{"compound": "HfW4C5", "space_group": "R-3m, rhombohedral", "method": "a learned potential, Reuss's bound at 300 K, on a structure that the potential relaxed and DFT didn't", "Reuss-averaged bulk modulus B_R at 300 K (ML potential) [GPa]": 357.1}
{"compound": "Mg3VO4", "space_group": "Pm-3m, cubic", "method": "a learned potential, Reuss's bound at 300 K, on a structure that the potential relaxed and DFT didn't", "Reuss-averaged bulk modulus B_R at 300 K (ML potential) [GPa]": 167.3}